First-principles data

Compound & Case & Functional & Nearest-neighbor Al–N distance [Å] & Al–N distance (2nd to 4th nearest N atoms) [Å] \\
\hline
wurtzite indium mononitride & Al substituting for In, neutral charge state & GGA-PBEsol & 1.94 & 1.95 \\